With r2SCAN meta-GGA, we obtain for a Ga atom (bonded to 4 O; 2.77 Å from the defect) at interstitial H (charge +1; as a hydroxyl; nearest metals In at 2.6 Å, In at 2.6 Å, In at 2.8 Å, Ga at 2.8 Å and Ga at 3.0 Å) in amorphous InGaO_x (In/Ga = 2/1) (remark: not checked against measurements; a learned potential made the glass; without the cell's charged background, about 0.2 eV higher per unit of positive charge; with the core hole its sign may differ) a Ga 1s XPS binding energy shift (initial-state approximation) referenced to the mean of all Ga sites in the defect-free film of 0.24 eV and a Ga 1s binding energy shift in the initial-state approximation, relative to the same atom without the defect of 0.00 eV.
With rev-vdW-DF2, we obtain for the reaction TiCpCl3* → TiCpCl2* + Cl* on Si-terminated C54-TiSi2(111) precovered with 8.8 Si per nm² (1.36 nm² of surface per periodic cell) (remark: this method missed its lab check on clean surfaces' barriers) an intrinsic activation energy of the surface step, from the adsorbed reactant of 0.32 eV, a transition-state energy relative to the gas-phase reactant of -0.26 eV and a ΔΔE_TS (covered − clean, each vs. gas phase) of -0.06 eV.
With HISS, we obtain for Si on Hf's site next to a vacancy of O in monoclinic HfO2 (P21/c) (on the O site with 3 Hf neighbours at a mean 2.08 Å, net spin 1 μB at charge +1 and 0 μB at charge 0, in a metastable form at charge 0) (remark: one charge is never the lowest (negative U); the host also self-traps holes; such values missed their lab check) a vertical luminescence energy for valence-band hole capture, initial defect charge 0 of 3.96 eV and a vertical photoionization energy for hole emission from charge state +1 of 6.44 eV.
Calculations on the reaction H2O2* → 2 OH* on Rh(111) precovered with 2.5 Me-amd per nm² (1.57 nm² cell, Me-amd: N,N'-dimethylacetamidinate) with optB88-vdW//rev-vdW-DF2 (remark: the same calculation in rev-vdW-DF2 missed its lab check on clean surfaces' barriers; any barrier to entering the layer is left out) yield a transition-state energy relative to the gas-phase reactant of -0.88 eV.
With BEEF-vdW on rev-vdW-DF2 geometries, we obtain for an ordered monolayer of the carboxylic acid C7H5F9O2 (R-COOH → RCOO* + ½ H2, R = 1H,1H,2H,2H-perfluorohexyl) on unmodified platinum (111) (remark: this kind of calculation missed its lab check) a surface coverage that minimizes the energy per molecule (out of 2.5, 3 and 3.75) of 3.00 molecules/nm².
With LAK on r2SCAN geometries, we obtain for a Zn atom (neighbours O at 1.97, 2.00, 2.16 and 2.17 Å; H at 1.76 Å; nearest metal Zn at 2.66 Å; 1.76 Å from the defect) at an O vacancy holding one H (charge -1; as H on metal; the missing O was bonded to 2 In and 2 Zn; nearest metals Zn at 1.9 Å, In at 1.9 Å, Zn at 2.4 Å, In at 2.6 Å and Zn at 3.0 Å) in amorphous InZnO_x (In/Zn = 1/2) (remark: such values missed their lab check; a learned potential made the glass; it may ionize in a larger cell; metals trap two of the electrons, and in HSE06 such forms are almost never as stable as charge +1; the sign means little, as η is near 1) a ⁶⁷Zn quadrupolar coupling constant C_Q of 15.9 MHz and a η (EFG) of 0.91.
Calculations on a substitutional Ge impurity at the P site (Ge_P) in zinc-blende indium monophosphide (F-43m) (charge 0, spin 1/2, about C1 symmetry, nucleus: P with 4 In at 2.55 to 2.57 Å, 4.25 Å from the atom with the most spin) with HSE06 hybrid DFT (remark: sensitive to the k-mesh; the isotropic part lacks core polarization) yield an isotropic component of the phosphorus-31 hyperfine tensor of 14.5 MHz and an anisotropic part of the ³¹P hyperfine tensor, (A∥ − a_iso)/2 of 17.8 MHz.
With HSE06 on r2SCAN geometries, we obtain for an O atom (bonded to 4 In at 2.07 to 2.30 Å) in amorphous In-Ga-Zn-O (In:Ga:Zn = 10:1:1) (pristine structure from quench run 5) (remark: such values missed their lab check; a learned potential made the glass) a C_Q(¹⁷O) of -2.77 MHz.
Calculations on gaseous ReCl5 (name: rhenium pentachloride) with CCSD(T)//ωB97X-D3(BJ) (remark: not checked against measurements) yield an ionization energy without geometry relaxation of 9.38 eV, an IE_ad of 9.42 eV, a VEA of 3.35 eV, an EA (adiabatic) of 3.96 eV and an anion VDE of 4.48 eV.
With LC-ωPBE-D3(BJ)/SMD//B3LYP-D4, we obtain for the wet chemical oxidation of the Si-Si bond of Si(SiH3)(OH)2-SiH3 (Si cluster model) with aqueous Cl2 (3 extra explicit waters, c(etchant) = 1 mol/L, oxidation in one step) (remark: this method missed its lab check) a complexation free energy at 25 °C (reactant complex minus separated reactants) of 13.0 kJ/mol, a ΔG_TS relative to separated reactants, 2 Si-Cl bond formations, Si-Si scission and Cl-Cl scission, 25 °C of 79.5 kJ/mol and a ΔG of the product complex vs. separated reactants (25 °C) of -410.6 kJ/mol.
With RPBE//rev-vdW-DF2, we obtain for CH2CN* → CHCN* + H* on Al/Cu-terminated η2-CuAl(001) (axes b < c < a) an intrinsic activation energy of the surface step, from the adsorbed reactant of 1.33 eV.
With binary-encounter-Bethe (BEB) theory on G0W0 levels//ωB97X-D3(BJ), we obtain for gaseous Si(SiH3)F2 (name: difluoro(silyl)silicon) (remark: not checked against measurements) an E(σ_max) for electron-impact ionization of 78 eV.
With HSE06 hybrid DFT, we obtain for phosphorus substituting for silicon with added hydrogen close to the interface between SiO2 and Si(001) (located in Si, interface 1 at a distance of 7.8 Å) (remark: one site in one model; not checked against measurements) a binding energy of H relative to a free H atom (positive if bound), charge state +1 before and after binding of 0.68 eV.
Calculations on Hf on Al's site next to Ti on Al's site in wurtzite AlN (P63mc) (charge +1, spin 1/2, about Cs symmetry, nucleus: Hf with 5 N at 2.01 to 2.90 Å, part of the defect, 3.15 Å from the atom with the most spin) with HSE06 hybrid DFT (remark: hardly checked against measurements for such a metal; the isotropic part lacks core polarization) yield an isotropic component of the ¹⁷⁷Hf hyperfine tensor of -4.64 MHz and an axial part (A∥ − A_iso)/2 of the ¹⁷⁷Hf hyperfine tensor of 1.55 MHz.
With PBEsol ΔSCF on r2SCAN geometries, we obtain for the vacancy-H pair (V_Te–H_i) in zinc-blende cadmium(II) telluride (charge +1, atom: Cd with 3 Te at 2.76 Å, 3.5 Å from the defect) (remark: such values missed their lab check, which had only other elements) a Cd 3d BE shift vs. pristine crystal of 0.67 eV.
Calculations on the reaction O-Mn(EtCp)* + H2S → O-Mn(SH)* + EtCpH (co-reactant's ligand exchange; following O-H* + Mn(EtCp)2 → O-Mn(EtCp)* + EtCpH; the grafted Mn is bonded to one O and one OH of the surface) on α-cristobalite SiO2(101) with 4.9 single Si-OH groups per nm² (cell cross-section 1.63 nm² parallel to the surface) with transition-state theory on r2SCAN+rVV10 (remark: this method missed its lab check on barriers; the products lie above the transition state) yield a log rate (base 10, s⁻¹ per free site) with the gas at 1 Torr as the initial state, at 100 °C of 3.3, a log rate (base 10, s⁻¹ per free site) with the gas at 1 Torr as the initial state, at 200 °C of 3.1, a log rate (base 10, s⁻¹ per free site) with the gas at 1 Torr as the initial state, at 300 °C of 2.9, a log rate (base 10, s⁻¹ per free site) with the gas at 1 Torr as the initial state, at 400 °C of 2.9, a common logarithm of the rate constant in s⁻¹ for the adsorbed reactant to cross the barrier at 100 °C of 7.3 and a common logarithm of the rate constant in s⁻¹ for the adsorbed reactant to cross the barrier at 200 °C of 8.2.
Calculations on a 5-atom In cluster on bare β-Mo2N(001) (lowest heaped or upright form) with DFT (PBEsol) yield a minimum intra-cluster In-In bond length of 2.83 angstrom, a shortest bond length to surface N of 2.45 angstrom, a Bader charge transfer from the cluster to the support (positive when the cluster loses electrons) of 0.05 e, a Hirshfeld-partitioned net spin moment on the supported cluster of 0.0 μB and a cluster–support adhesion energy, E_adh (gas-phase cluster fixed in the adsorbed geometry as reference, positive for binding) of 9.29 eV.
Calculations on a Ga atom (bonded to 5 O; 3.94 Å from the defect) at interstitial H (charge -1; as a hydroxyl; nearest metals Zn at 2.5 Å, Zn at 2.5 Å, Zn at 3.3 Å, Zn at 3.4 Å and Zn at 3.6 Å) in amorphous GaZnO_x (Ga/Zn = 1/5) with LAK on r2SCAN geometries (remark: such values missed their lab check; a learned potential made the glass; it may ionize in a larger cell; metals trap two of the electrons, and in HSE06 such forms are almost never as stable as charge +1) yield a nuclear quadrupole coupling constant C_Q of ⁷¹Ga of 8.7 MHz.
With HSE06 on r2SCAN geometries, we obtain for an O atom (bonded to 3 Ga; to 1 In and 2 Ga without the defect; 3.50 Å from the defect) at an O vacancy holding two H (charge +2; as one H on metal and a hydroxyl; the missing O was bonded to 2 In and 1 Ga; nearest metals Ga at 1.9 Å, In at 2.3 Å, In at 2.4 Å, In at 3.4 Å and Ga at 3.5 Å) in amorphous InGaO_x (In/Ga = 1/2) (remark: such values missed their lab check; a learned potential made the glass; includes a lasting rearrangement of the glass) a C_Q(¹⁷O) of 4.91 MHz.
Calculations on an ordered monolayer of the sulfonic acid C12H26O3S (R-SO3H → RSO3* + ½ H2, R = dodecyl) on unmodified tantalum (110) (5.21 molecules/nm², 2 per cell) with BEEF-vdW on rev-vdW-DF2 geometries (remark: not checked against measurements) yield a reaction energy per molecule relative to the uncoated surface and gas-phase molecules (negative = favorable) of -2.71 eV and a work function of the bare surface of 5.01 eV.
With DFT (PBEsol), we obtain for a CuInP2S6-type monolayer of CuInP2Se6 (+2% in-plane biaxial strain, relaxation started from the polar phase, upward polarization) (remark: not checked against measurements) a theoretical VBM–CBM gap of 0.9 eV.
Calculations on a Si dangling bond (backed by three Si, a centre of the Pb family) with added OH near the interface of Si(001) surface covered with Si2N2O (located in Si, interface 1 at a distance of 0.9 Å) with HSE06 hybrid DFT (remark: one site in one model; its depth differs with its charge) yield a total spin magnetic moment (q = 0) of 0.00 μB.
Calculations on an O atom (neighbours Ga at 1.86 Å (which has 4 O), Ga at 2.04 Å (5 O), Zn at 2.14 Å (5 O), In at 2.41 Å (6 O); 2.33 Å from the defect) at an O vacancy (charge +2; the missing O was bonded to 2 Ga and 1 Zn; nearest metals Ga at 2.0 Å, Zn at 2.2 Å, Ga at 2.2 Å, Ga at 2.9 Å and Ga at 2.9 Å) in amorphous In-Ga-Zn oxide (In:Ga:Zn = 1:3:2) (1 eV broadening, energy scale calibrated to ZnO's measured peak) with LAK with a full core hole on r2SCAN geometries (remark: such values missed their lab check; a learned potential made the glass) yield an oxygen K-edge XAS onset (0.25 Mb cross-section threshold) of 532.28 eV, an O K-edge XAS intensity-weighted average energy (IWAE, 528–548 eV) of 538.08 eV, a X-ray absorption peak energy E_p (O K edge, 1st of 2 peaks) of 534.1 eV and an absorption peak position E_peak at the O K edge (peak 2 of 2) of 538.5 eV.
With HSE06 ΔSCF on r2SCAN geometries, we obtain for an O atom (neighbours Zn at 2.02 Å (which has 4 O), In at 2.09 Å (6 O), In at 2.21 Å (6 O), In at 2.29 Å (6 O)) in amorphous InZnO_x (In/Zn = 5/1) (pristine structure from quench run 6) (remark: not checked against measurements; a learned potential made the glass) a ΔBE(O 1s) relative to the O mean in the defect-free film of -0.47 eV.
With PBEsol on HSE06 geometries, we obtain for a Si dangling bond (backed by two Si and one O) with B in place of the Si (charge 0; 1.0 Å into the Si from the Si/SiO2 interface at the channel's upper face; nearest its centre are B at 0.0 Å, O at 1.4 Å and Si at 2.1 Å) in a stack of (001) silicon with HfO2 over an interlayer of SiO2 (remark: atoms' shifts narrowly missed their lab check; one small model of the interface) a defect-induced Si 2p XPS binding energy shift in the initial-state approximation for the one atom of the lower-valued of 2 types located 3.7 Å from the center of the defect of -0.02 eV, a defect-induced Si 2p BE shift without final-state effects (one atom 3.7 Å from the defect center, higher signed value of the 2 site types there) of 0.04 eV, a defect-induced O 1s core-level binding-energy shift without final-state effects, for an individual atom 3.8 Å from the defect centre of 0.00 eV, a change in Si 2p binding energy on introducing the defect (initial-state model, 5-atom average at 3.8 Å from the defect centre) of -0.01 eV and a defect-induced Si 2p core-level binding-energy shift without final-state effects, for an individual atom 3.9 Å from the defect centre of -0.02 eV.
Calculations on the Hf-vacancy pair (Hf_Al–V_O) in rhombohedral perovskite lanthanum aluminium oxide (lowest-energy configuration for each charge state) with DD-r2SCAN (remark: rough, as the host's stress is far from linear; not checked against measurements) yield a relaxation volume of the defect with charge 0 of 12.6 Å3.
With HSE06-D3(BJ)//r2SCAN+rVV10, we obtain for the reaction N-H* + SiMe2(OMe)2 → N-SiMe2(OMe)* + MeOH (first ligand exchange) on NH2/NH-terminated β-Si3N4(0001) (6.0 and 6.0 nm⁻², respectively) (calculated in a cell of 1.50 square nanometers) a slab ε_LUMO referenced to the vacuum level (after the step, any evolved gas removed) of -0.70 eV.
With optB88-vdW on rev-vdW-DF2 geometries, we obtain for an ordered monolayer of the thiol C18H38S (R-SH → RS* + ½ H2, R = octadecyl) on bare θ-TaN(0001), Ta termination (remark: this kind of calculation missed its lab check) a surface coverage that minimizes the energy per molecule (out of 3.84, 4.48 and 5.38) of 4.48 molecules/nm².
With HSE06 hybrid DFT, we obtain for a substitutional Ga impurity at the Zr site (Ga_Zr) in orthorhombic lead(II) zirconate (remark: this charge state isn't settled) a shortest Ga–O bond length, q = +3 of 1.87 angstrom, a Ga dopant offset from the lattice site at q = +3 of 0.38 angstrom, a shortest Ga–O bond length, q = -1 of 1.91 angstrom and a Ga dopant offset from the lattice site at q = -1 of 0.13 angstrom.
Calculations on an extra F atom in amorphous Ir45Ta55 (in one cell, at the highest saddle of the easiest endless path, with nearby atoms Ta 2.06, Ta 2.07, Ta 2.10, Ta 2.43 Å away, without zero-point energy) with r2SCAN meta-GGA (remark: not checked against measurements; a site's energy may be too low, if the glass itself settled; a most stable site has a host atom moved to another place, and a lower one may have been missed; the search's rougher settings may have chosen the wrong site or path; an unconverged hop may be higher; for H in metallic glasses such barriers are mostly above the measured ones; a learned potential made the glass) yield a diffusivity activation energy (E_a) of 2.01 eV.
With harmonic transition-state theory on RPBE//rev-vdW-DF2, we obtain for the reaction MoH2(EtCp)2* → MoH(EtCp)2* + H* on Mo(110) precovered with 9.1 O per nm² (1.75 nm² of surface per periodic cell) (remark: may be too fast, as any rise to the separated fragments isn't counted) a log10 of the reactive uptake coefficient at 300 °C, excluding site blocking by the layer of -2.8.
With r2SCAN ΔSCF on r2SCAN+rVV10 geometries, we obtain for a surface As atom (bonded to 3 Ga, and to Cl of the adsorbate; 0.4 Å below the adsorbate-free surface's top heavy atom) beside reacted Cl2 (split into Cl (on As) and Cl (on Ga)) on bare GaAs(110) surface (adsorbate coverage of 0.74 per nm²) (remark: its lab check passed, but had no case like this; its calibration, in a metal, may not carry over; other products may be lower) an As 3d5/2 binding energy (referenced to the vacuum level of the adsorbate-free surface, calibrated to one measured line) of 46.88 eV.